Q: What does DFT (r2SCAN) give for LiInSi2O6 pyroxene?
A: The calculated smallest direct gap is 4.713 eV.